{"formula": "CaHgSn", "sg": "P63mc", "case": "temperature: 300, doping: 20", "xc": "r2SCAN meta-GGA", "theoretical bandgap including spin-orbit coupling (negative if the bands overlap) [eV]": -0.30}